ordered Sn0.5Si0.25Ge0.25O2 (Immm, No. 71)
functional: r²SCAN+rVV10
remark: doubtful: the cell and its end members may not have kept one structure
energy relative to the composition-weighted average of SnGeO4 and SnSiO4 in their Immm forms: -9.871 meV atom⁻¹